[r²SCAN+rVV10] I41/a CaMoO4(001) on I-42m Cu2ZnGeS4(001): work of separation = 0.66 J m-2, closest atomic contact across the interface = 2.15 Å, dipole-induced potential shift at the interface = -0.48 eV
[r²SCAN+rVV10] bilayer BaCNSCl(H2O): work of separation = 0.556 J m-2, interlayer shear stiffness = 21.6 GPa/nm, vertical distance between the layers' facing surface atoms = 0.295 Å
[r²SCAN+rVV10] Ag(001) on CaTiO3(100) (orthorhombic perovskite structure) (remark: this method failed a lab check: a work of adhesion's change between two substrates): work of separation = 0.73 J m-2, work of adhesion W_ad (at most 2γ_metal) = 0.73 J m-2, Young contact angle θ_Y = 116 degrees
[r²SCAN+rVV10] film of cubic PrB6(111) on orthorhombic Hf3AlN(001): work of separation = 2.32 J m-2, closest atomic contact across the interface = 1.63 Å, work function of the film minus that of the substrate = 0.45 eV
[r²SCAN+rVV10] film of cubic ErNiSb(110) on cubic SrTiO3(110): work of separation = 1.74 J m-2, closest atomic contact across the interface = 1.99 Å, dipole-induced potential shift at the interface = -0.05 eV
[r²SCAN+rVV10] Pm-3m TbMg(111) on P63/mmc ZrNi3(0001): work of separation = 3.38 J m-2, closest atomic contact across the interface = 2.65 Å, work function of the film minus that of the substrate = -2.03 eV
[r²SCAN+rVV10] Cmcm InI(010) on P42/mnm MgTa2O6(100): work of separation = 0.26 J m-2, closest atomic contact across the interface = 2.85 Å, dipole-induced potential shift at the interface = -0.07 eV
[r²SCAN+rVV10] film of cubic PbS(100) on orthorhombic SrHfO3(010): work of separation = 1.40 J m-2, closest atomic contact across the interface = 2.67 Å, dipole-induced potential shift at the interface = 0.32 eV
[r²SCAN+rVV10] P21 Te2O5(001) on F-43m CdS(110): work of separation = 0.57 J m-2, closest atomic contact across the interface = 2.18 Å
[r²SCAN+rVV10] film of hexagonal Pt2B(10-10) on cubic ScSe(100): work of separation = 2.38 J m-2, closest atomic contact across the interface = 2.51 Å, work function of the film minus that of the substrate = 2.27 eV
[r²SCAN+rVV10] Cu(111) coating on sinoite-type Si2N2O(010) (remark: this method failed its lab check): work of separation = 1.75 J m-2, work of adhesion W_ad (at most 2γ_metal) = 1.75 J m-2, Young contact angle θ_Y = 93 degrees
[r²SCAN+rVV10] film of hexagonal CdS(10-10) on monoclinic HfO2(11-1): work of separation = 0.80 J m-2, closest atomic contact across the interface = 2.36 Å, dipole-induced potential shift at the interface = 0.63 eV
[r²SCAN+rVV10] P-6m2 WC(10-10) on I4mm BaSrTi2O6(110) [perovskite (100)] (remark: this method failed a lab check: work of separation): work of separation = 1.32 J m-2
[r²SCAN+rVV10] R-3 Te4O9(0001) on F-43m BN(111)B: work of separation = 1.38 J m-2, closest atomic contact across the interface = 1.31 Å, dipole-induced potential shift at the interface = 0.42 eV
[r²SCAN+rVV10] film of SiC(110) (F-43m) on tetragonal BaTe3(100): work of separation = 0.99 J m-2, closest atomic contact across the interface = 2.22 Å, dipole-induced potential shift at the interface = 0.20 eV
[r²SCAN+rVV10] P63/mcm Sc5Ge3(0001) on P63/mmc Nb4AlC3(0001): work of separation = 3.41 J m-2, closest atomic contact across the interface = 2.72 Å, work function of the film minus that of the substrate = -0.33 eV
[r²SCAN+rVV10] P21/c ZnAs2(010) on Pnnm CaCl2(100): work of separation = 0.49 J m-2, closest atomic contact across the interface = 2.30 Å, dipole-induced potential shift at the interface = -0.22 eV
[r²SCAN+rVV10] film of hexagonal BaAgP(0001) on cubic GaAs(111)B: work of separation = 1.41 J m-2, closest atomic contact across the interface = 2.28 Å, dipole-induced potential shift at the interface = -3.06 eV
[r²SCAN+rVV10] NiAl(110) on Mo-ended MoC(0001) (tungsten carbide structure): work of separation = 4.07 J m-2, work of adhesion W_ad (at most 2γ_metal) = 4.00 J m-2, Young contact angle θ_Y = 0 degrees, interfacial spacing d = 2.25 Å
[r²SCAN+rVV10] Li(110) on C-ended WC(0001) (tungsten carbide structure): work of separation = 4.04 J m-2, work of adhesion W_ad (at most 2γ_metal) = 1.10 J m-2, Young contact angle θ_Y = 0 degrees, interfacial spacing d = 1.18 Å
[r²SCAN+rVV10] film of tetragonal FePd(100) on α-SrTa2O6(100) (remark: this method failed a lab check: work of separation): work of separation = 1.13 J m-2
[r²SCAN+rVV10] Cu(001) coating on rock salt-type VC(001): work of separation = 2.45 J m-2, work of adhesion W_ad (at most 2γ_metal) = 2.45 J m-2, Young contact angle θ_Y = 78 degrees, interfacial spacing d = 1.98 Å
[r²SCAN+rVV10] Co(0001) coating on lithium metasilicate-type Li2SiO3(100) (remark: this method failed a lab check: a work of adhesion's change between two substrates): work of separation = 0.55 J m-2, work of adhesion W_ad (at most 2γ_metal) = 0.55 J m-2, Young contact angle θ_Y = 142 degrees
[r²SCAN+rVV10] Bi(0001) coating on Si-terminated caesium chloride-type RuSi(111): work of separation = 0.75 J m-2, Young contact angle θ_Y = 0 degrees, interfacial spacing d = 2.29 Å
[r²SCAN+rVV10] film of cubic ZrIr3(110) on monoclinic Nb2Se3(10-1): work of separation = 2.07 J m-2, closest atomic contact across the interface = 2.33 Å, work function of the film minus that of the substrate = -0.10 eV
[r²SCAN+rVV10] film of tetragonal MnF2(101) on zircon-type ZrSiO4(110): work of separation = 1.40 J m-2, closest atomic contact across the interface = 1.97 Å, dipole-induced potential shift at the interface = -1.33 eV
[r²SCAN+rVV10] film of tetragonal PbF4(001) on rhombohedral NiBr2(0001): work of separation = 0.20 J m-2, closest atomic contact across the interface = 3.02 Å, dipole-induced potential shift at the interface = 1.85 eV
[r²SCAN+rVV10] Mo(110) coating on Ti-terminated orthorhombic perovskite-type CaTiO3(010) (remark: this method failed a lab check: a work of adhesion's change between two substrates): work of separation = 2.08 J m-2, work of adhesion W_ad (at most 2γ_metal) = 2.08 J m-2, Young contact angle θ_Y = 113 degrees
[r²SCAN+rVV10] film of cubic InP(110) on tetragonal CuInSe2(110): work of separation = 1.39 J m-2, minimum atom–atom separation across the interface = 2.22 Å, dipole-induced energy shift at the interface = -0.17 eV
[r²SCAN+rVV10] film of tetragonal TiAl3(001) on cubic ZnTe(100) (remark: this method failed a lab check: work of separation): work of separation = 1.68 J m-2
[r²SCAN+rVV10] film of tetragonal Ag2BaGeS4(100) on orthorhombic YF3(101): work of separation = 0.56 J m-2, closest atomic contact across the interface = 2.55 Å, dipole-induced potential shift at the interface = 0.33 eV
[r²SCAN+rVV10] film of hexagonal YGa2(0001) on monoclinic NbSb2(20-1): work of separation = 2.47 J m-2, closest atomic contact across the interface = 2.85 Å, work function of the film minus that of the substrate = -1.30 eV